first transition state of Zn-Te bond breaking in the aqueous etching of ZnTe by H3PO4 (modeled with the Zn(OH)(H2O)2-TeH cluster), 3 further explicit waters, etchant at 1 mol/L, a path on which the metal first binds the new group; at this point: Zn-O forms | ωB97M-V/SMD//B3LYP-D4 | Zn-Te Wiberg bond order (bond to the leaving group): 0.45 | intrinsic atomic orbital charge on the central Zn: 1.43 e | intrinsic atomic orbital charge on the leaving Te: -0.60 e | Zn-O Wiberg bond order (forming bond): 0.04